Calculated properties

amorphous In-Ga-Zn oxide (In:Ga:Zn = 2:1:1), O atom (bonded to 1 In, 1 Ga and 2 Zn; 3.24 Å from the defect) at interstitial H (charge -1; as a hydroxyl; nearest metals Zn at 2.5 Å, Zn at 2.6 Å, In at 2.6 Å, In at 2.8 Å and Ga at 2.8 Å) | LAK on r²SCAN geometries (remark: such values missed their lab check; a learned potential made the glass; metals trap two of the electrons, and in HSE06 such forms are almost never as stable as charge +1; includes a lasting rearrangement of the glass) | quadrupole coupling C_Q of ¹⁷O -2.32 MHz
non-crystalline InGaZnO4 formed by cooling at 270 kelvin per picosecond, O atom (bonded to 1 In, 1 Ga and 1 Zn at 1.84 to 2.09 Å), defect-free, melt-quenched sample 5 | r²SCAN with semicore states (remark: such values missed their lab check; a learned potential made the glass) | quadrupole coupling C_Q of ¹⁷O 3.95 MHz
amorphous In-Ga-Zn oxide (In:Ga:Zn = 4:2:3), O atom (bonded to 1 In, 1 Ga and 1 Zn; 3.61 Å from the defect) at an O vacancy (charge 0; the missing O was bonded to 2 In and 1 Ga; nearest metals Ga at 1.6 Å, In at 1.8 Å, In at 1.9 Å, In at 3.1 Å and Ga at 3.3 Å) | HSE06 on r²SCAN geometries (remark: such values missed their lab check; a learned potential made the glass) | quadrupole coupling C_Q of ¹⁷O 4.87 MHz
amorphous indium-gallium oxide (1:1 In:Ga), O atom (bonded to 1 In and 2 Ga at 1.84 to 2.12 Å), defect-free, melt-quenched sample 1 | r²SCAN with semicore states (remark: such values missed their lab check; a learned potential made the glass) | quadrupole coupling C_Q of ¹⁷O 3.70 MHz
amorphous indium-gallium oxide (1:2 In:Ga), O atom (bonded to 2 In and 1 Ga at 1.81 to 2.10 Å), defect-free, melt-quenched sample 1 | LAK on r²SCAN geometries (remark: such values missed their lab check; a learned potential made the glass) | quadrupole coupling C_Q of ¹⁷O 4.57 MHz
amorphous oxide with a metal composition of In:Ga:Zn = 4:1:1, O atom (bonded to 3 In and 1 Zn at 2.06 to 2.38 Å), defect-free, melt-quenched sample 3 | LAK on r²SCAN geometries (remark: such values missed their lab check; a learned potential made the glass; the sign means little, as η is near 1) | quadrupole coupling C_Q of ¹⁷O 3.24 MHz
amorphous oxide with a metal composition of In:Ga:Zn = 1:1:2, O atom (bonded to 2 In, 1 Ga and 1 Zn; 2.82 Å from the defect) at an O vacancy holding one H (charge +1; as H on metal; the missing O was bonded to 1 In, 1 Ga and 1 Zn; nearest metals Ga at 1.6 Å, In at 2.1 Å, Zn at 2.4 Å, Zn at 3.2 Å and Zn at 3.3 Å) | HSE06 on r²SCAN geometries (remark: such values missed their lab check; a learned potential made the glass) | quadrupole coupling C_Q of ¹⁷O -2.07 MHz
amorphous oxide with a metal composition of In:Ga:Zn = 1:3:2, O atom (of a hydroxyl; neighbours Ga at 1.88 Å (which has 4 O), Zn at 1.97 Å (4 O), Zn at 2.39 Å (5 O); H at 0.981 Å; 0.98 Å from the defect) at interstitial H (charge +1; as a hydroxyl; nearest metals Ga at 2.3 Å, Zn at 2.4 Å, Zn at 2.7 Å, Zn at 2.7 Å and Ga at 3.2 Å) | LAK on r²SCAN geometries (remark: such values missed their lab check; a learned potential made the glass; the sign means little, as η is near 1) | quadrupole coupling C_Q of ¹⁷O -5.70 MHz | field-gradient asymmetry η 0.92
amorphous oxide with a metal composition of In:Ga:Zn = 1:2:1, O atom (bonded to 2 In and 1 Ga; 3.30 Å from the defect) at an O vacancy (charge +2; the missing O was bonded to 1 In and 2 Ga; nearest metals In at 1.8 Å, Ga at 2.1 Å, Ga at 2.9 Å, Zn at 3.2 Å and Ga at 3.3 Å) | DFT-r2SCAN (remark: such values missed their lab check; a learned potential made the glass) | quadrupole coupling C_Q of ¹⁷O 5.46 MHz | field-gradient asymmetry η 0.30
amorphous oxide with a metal composition of In:Ga:Zn = 2:2:1, O atom (bonded to 1 In, 1 Ga and 1 Zn at 1.83 to 2.09 Å), defect-free, melt-quenched sample 3 | HSE06 on r²SCAN geometries (remark: such values missed their lab check; a learned potential made the glass) | quadrupole coupling C_Q of ¹⁷O 5.96 MHz
amorphous In-Ga-Zn oxide (In:Ga:Zn = 1:3:6), O atom (bonded to 2 In and 2 Zn; 3.16 Å from the defect) at an O vacancy (charge 0; the missing O was bonded to 2 In, 1 Ga and 1 Zn; nearest metals Zn at 1.8 Å, In at 1.8 Å, Ga at 2.3 Å, In at 2.6 Å and Zn at 3.3 Å) | HSE06 on r²SCAN geometries (remark: such values missed their lab check; a learned potential made the glass; it may ionize in a larger cell) | quadrupole coupling C_Q of ¹⁷O -1.27 MHz
amorphous In-Ga-Zn oxide (In:Ga:Zn = 1:1:4), O atom (bonded to 1 In, 1 Ga and 2 Zn; 2.93 Å from the defect) at an O vacancy holding one H (charge +1; as H on metal; the missing O was bonded to 1 In and 2 Zn; nearest metals Zn at 1.8 Å, In at 2.0 Å, Zn at 3.0 Å, Zn at 3.1 Å and Ga at 3.1 Å) | LAK on r²SCAN geometries (remark: such values missed their lab check; a learned potential made the glass; the sign means little, as η is near 1) | quadrupole coupling C_Q of ¹⁷O -3.06 MHz
amorphous oxide with a metal composition of In:Ga:Zn = 2:1:3, O atom (bonded to 3 In and 2 Zn; 2.66 Å from the defect) at interstitial H (charge -1; as H on metal; nearest metals In at 1.8 Å, In at 2.5 Å, In at 2.9 Å, In at 3.2 Å and Zn at 3.3 Å) | HSE06 on r²SCAN geometries (remark: such values missed their lab check; a learned potential made the glass; usually not the lowest form at this charge) | quadrupole coupling C_Q of ¹⁷O 1.42 MHz
amorphous oxide with a metal composition of In:Ga:Zn = 3:1:2, O atom (bonded to 1 In, 1 Ga and 2 Zn at 1.90 to 2.15 Å), defect-free, melt-quenched sample 6 | r²SCAN with semicore states (remark: such values missed their lab check; a learned potential made the glass) | quadrupole coupling C_Q of ¹⁷O -2.20 MHz
amorphous In-Zn oxide (In:Zn = 1:5), O atom (bonded to 1 In and 3 Zn; 2.68 Å from the defect) at interstitial H (charge +1; as a hydroxyl; nearest metals Zn at 2.4 Å, Zn at 2.5 Å, Zn at 2.6 Å, Zn at 2.6 Å and Zn at 2.7 Å) | HSE06 on r²SCAN geometries (remark: such values missed their lab check; a learned potential made the glass; includes a lasting rearrangement of the glass) | quadrupole coupling C_Q of ¹⁷O 4.47 MHz
amorphous oxide with a metal composition of In:Ga:Zn = 5:1:6, O atom (bonded to 2 In and 1 Zn; to 3 In and 1 Zn without the defect; 2.80 Å from the defect) at an O vacancy holding two H (charge 0; as two H on metals; the missing O was bonded to 1 In, 1 Ga and 1 Zn; nearest metals Zn at 1.9 Å, Ga at 1.9 Å, In at 2.3 Å, Zn at 3.4 Å and Zn at 3.5 Å) | DFT-r2SCAN (remark: such values missed their lab check; a learned potential made the glass) | quadrupole coupling C_Q of ¹⁷O 3.69 MHz | field-gradient asymmetry η 0.48
amorphous indium-zinc oxide (1:2 In:Zn), O atom (bonded to 3 In and 2 Zn at 2.06 to 2.54 Å), defect-free, melt-quenched sample 2 | DFT-r2SCAN (remark: such values missed their lab check; a learned potential made the glass) | quadrupole coupling C_Q of ¹⁷O -1.40 MHz | field-gradient asymmetry η 0.74